{"compound": "CaRhO6I", "space_group": "#149", "method": "LDA", "remark": "doubtful: it includes the strain energy of another functional's geometry", "formation energy [eV per atom]": -1.62}
{"compound": "Sc2RuCo", "space_group": "Fm-3m", "method": "SOGGA11", "formation energy [eV per atom]": -0.44}
{"compound": "AlSb", "method": "r2SCAN", "formation energy [eV per atom]": -0.27, "expt.": "formation enthalpy = -50.4 kJ/mol (zincblende, 298.15 K)"}
{"compound": "MgGa2Ge", "space_group": "#123", "method": "PBEsol", "formation energy [eV per atom]": -0.05}
{"compound": "CuNi2AuN", "space_group": "#123", "method": "r2SCAN+rVV10", "formation energy [eV per atom]": -0.07}
{"compound": "Ba9TeSe2", "space_group": "#12", "method": "HSE06", "formation energy [eV per atom]": -1.00}
{"compound": "InGaTeS2", "space_group": "Cmc21", "method": "rVV10", "formation energy [eV per atom]": -0.57}
{"compound": "Mg6Tl2N", "space_group": "#225", "method": "r2SCAN", "formation energy [eV per atom]": -0.27}
{"compound": "Al3B2As5", "space_group": "R3m", "method": "r2SCAN", "formation energy [eV per atom]": -0.19}
{"compound": "Hf2ZrSnSe8", "space_group": "#156", "method": "vdW-DF2", "formation energy [eV per atom]": -1.08}
{"compound": "Sc2Ru4BCSi2", "space_group": "Amm2", "method": "r2SCAN", "formation energy [eV per atom]": -0.60}
{"compound": "Na2Ag2Al", "space_group": "Immm", "method": "r2SCAN", "formation energy [eV per atom]": 0.01}
{"compound": "MgZnSn", "space_group": "#194", "method": "r2SCAN", "formation energy [eV per atom]": 0.00}
{"compound": "Ba3SrMg4", "space_group": "#229", "method": "vdW-DF3-opt2", "formation energy [eV per atom]": -0.09}
{"compound": "Sr2RhAg", "space_group": "#123", "method": "PBEsol", "formation energy [eV per atom]": -0.15}
{"compound": "PtZn2Al", "space_group": "#194", "method": "BLYP", "formation energy [eV per atom]": -0.57}
{"compound": "HgCd2Se3", "space_group": "#9", "method": "PET-OMat-S (machine-learned potential)", "formation energy [eV per atom]": -0.48}
{"compound": "Na3Li2InO4", "space_group": "C2", "method": "MACE-MPA-0 (machine-learned potential)", "formation energy [eV per atom]": -1.54}
{"compound": "Pt2AuCu3", "space_group": "#123", "method": "HSE06", "formation energy [eV per atom]": -0.16}
{"compound": "LaBiAl2O6", "space_group": "#107", "method": "r2SCAN+D3(BJ)-ATM", "formation energy [eV per atom]": -2.97}
{"compound": "Zr2WAu", "space_group": "#225", "method": "HSE06", "formation energy [eV per atom]": -0.09}
{"compound": "ZnGePAs", "space_group": "#160", "method": "PBEsol", "formation energy [eV per atom]": -0.13}
{"compound": "ZrRuNiZn", "space_group": "#47", "method": "PBEsol", "formation energy [eV per atom]": -0.41}
{"compound": "Hf3S2Se2Te2", "space_group": "#12", "method": "r2SCAN+D3(BJ)", "formation energy [eV per atom]": -1.45}